Crystal	Symmetry	Theory	Volume [Å³/atom]
Fe3Cu4Ga	P4/mmm	GGA-PBEsol	11.6